{"compound": "Ca₃SnTe₄", "space_group": "Pm-3m, No. 221", "method": "derived from perturbation theory for the dielectric response (r2SCAN)", "largest principal refractive index": 3.59, "average Sn BEC [e]": 6.65}